DFT results

PW91 predicts that tetragonal RbK₂AuO (rubidium potassium gold oxide) (P4/mmm) (remark: doubtful) has a mean electron mass of 0.37 m_e.
PBE+D3 gives orthorhombic Ba₅CdO₆ (barium cadmium oxide) (Pmmm) a mean electron mass of 0.45 m_e.
PBE+D3(BJ) gives monoclinic As₂Se₃ (P2₁/c) (remark: doubtful: the k-points may have missed a band edge, or a crossing of bands) a mean electron mass of 0.44 m_e. Experimentally, As2Se3 (phase not stated) has an electron mass of 0.36 m_e.
PBE+D3(BJ) predicts that trigonal Se (P3₁21) has a mean electron mass of 0.10 m_e.
optB86b-vdW predicts that bulk Janus 3R-MoSSe has a mean electron mass of 0.59 m_e.
PBE+D3(BJ) predicts that W2MoS4Se2 (Cm) has a mean electron mass of 0.57 m_e.
DFT-LDA predicts that trigonal Al₄SSe₂Te (P3m1) has a mean electron mass of 0.44 m_e.
DFT (PBE) predicts that monoclinic Mg₃Cd₂ZnO₆ (magnesium cadmium zinc oxide) (C2/m) has a mean electron mass of 0.23 m_e.